Computed values

compound; symmetry; case; functional; remark; total spin population on the As atoms [electrons]; total spin population on the Ga atoms [electrons]; total spin population on the N atoms [electrons]; total spin population on the Si atoms [electrons]
zinc-blende GaAs; F-43m; N on As's site next to Si on Ga's site, charge 0, spin 1/2, about Cs symmetry; DD-PBE0 on HSE06 geometries; "this charge is never the stable one; probably depends on the cell's size"; 0.40; 0.46; 0.06; 0.09